Computed values

1. monoclinic Cs2BaCd2Se4 [C2/m, monoclinic]: HSE first-shell ⟨d⟩ at the Se site 2.715 angstrom
2. monoclinic EuTaSe4 [C2/c, monoclinic]: GGA-PBEsol first-shell ⟨d⟩ at the Se site 2.537 angstrom
3. monoclinic C4MnNSe5 [C2/c, monoclinic]: rVV10 first-shell ⟨d⟩ at the Se site 1.707 angstrom
4. monoclinic ZnCdSe4 [P21/c, monoclinic]: GGA-PBEsol first-shell ⟨d⟩ at the Se site 2.388 angstrom